Computed values

At the BEEF-vdW level, a lead dopant on a sodium site in Fr₂NaAlCl₆ in Fm-3m, #225 (on 1 of 4 sublattice sites) shows an energy of substitution of 3.64 eV.